Within RPBE, CoNiSi2(0 1 0) (Pmn2_1) (5.2 Å film) is found to have a calculated bandgap energy of 0.00 eV. LaIrSi-type BaPtAs was studied in PBEsol, where its DOS near EF (about ±0.4 eV) equals 0.420 states/eV per atom.